With r2SCAN+rVV10, we obtain for rhombohedral HgPbTl2Cl6 (space group R3) a zz component of the Pb electric-field-gradient tensor in its principal axis system of 5.73 ×10²¹ V/m² and a Pb quadrupolar asymmetry parameter η_Q of 0.00.
With DFT (r2SCAN), we obtain for monoclinic WTa (space group P21/m) a DOS(E_F) (with SOC) of 0.77 per eV per atom and an E_coh (SOC) of 7.62 eV/atom.
Calculations on HfRh (space group Pm-3m) with DFT (r2SCAN) yield a NN Hf–Rh separation of 2.82 Å.
Calculations on C7H7NO (space group P21/c) with r2SCAN+rVV10 yield an average C Bader charge of 0.29 e, an average H Bader charge of 0.08 e, an average O Bader charge of -1.24 e and an average N Bader charge of -1.38 e.
Calculations on LaPd2Sb2 (space group P4/nmm) with DFT (r2SCAN) yield a 5d-projected electron count per La site in the occupied bands of 2.1, an occupied La 5d band center relative to the Fermi level of -2.45 eV, a 4f-projected electron count per La site in the occupied bands of 0.2, an occupied La 4f band center relative to the Fermi level of -1.70 eV, a 4d-projected electron count per Pd site in the occupied bands of 9.3 and an occupied Pd 4d band center relative to the Fermi level of -3.52 eV.
With r2SCAN+rVV10, we obtain for C18H24O2 (space group P-1) a computed minimum direct band gap of 2.99 eV.
With r2SCAN+U, we obtain for monoclinic AmFeMnBiO6 (space group P21) an average electron effective mass of 1.50 m_e.
Calculations on hexagonal PtBaSb (space group P63/mmc) with r2SCAN+rVV10 yield a V/N of 29.4 Å³/atom.
With r2SCAN + SOC, we obtain for CrHI4 (space group C2/c) a MAE/V of 1.08 MJ/m³, a MCA energy of 1.5 meV per magnetic atom and a spin-only saturation magnetization μ₀M_s of 0.16 T.
Calculations on tetragonal Sc2Ca (space group P4/nmm) with DFT (r2SCAN) yield a magnetic polarization J of 0.049 T and a degree of spin polarisation at the Fermi energy of -35 %.
Calculations on TaVRu (space group P4/nmm) with DFT (r2SCAN) yield a reflection dip wavelength λ_dip of 450 nm and a minimum reflectance of the dip of 58 %.
Calculations on Ca2Pd2P (space group C2/c) with DFT (r2SCAN) yield a zz component of the Ca electric-field-gradient tensor in its principal axis system of 2.19 ×10²¹ V/m², a Ca quadrupolar asymmetry parameter η_Q of 0.95, an unsigned quadrupole coupling constant (QCC) of Ca of 2.16 MHz, a highest NQR transition frequency for Ca of 0.418 MHz, a zz component of the P electric-field-gradient tensor in its principal axis system of 4.51 ×10²¹ V/m² and a P quadrupolar asymmetry parameter η_Q of 0.15.
Calculations on orthorhombic Al6GaRu5 (space group Immm) with DFT (r2SCAN) yield a second-order elastic constant C44 of 134 GPa, a second-order elastic constant C55 of 106 GPa and a second-order elastic constant C66 of 104 GPa.
Calculations on Ti4Ga5Al (space group P4/m) with DFT (r2SCAN) yield a C_abs/V of a small sphere in water (400–700 nm) of 13 μm²/μm³ and a C_abs/V of a small sphere in water (700–1350 nm) of 5.3 μm²/μm³.
Calculations on CoHf2N2 (space group I4/mmm) with DFT (r2SCAN) yield a second-order elastic constant C11 of 508 GPa, a second-order elastic constant C12 of 161 GPa, a second-order elastic constant C13 of 131 GPa, a second-order elastic constant C33 of 458 GPa, a second-order elastic constant C44 of 139 GPa and a second-order elastic constant C66 of 235 GPa.
Calculations on Ca4RhO6 (space group R-3c) with DFT (r2SCAN) yield an E_form of -2.61 eV/atom.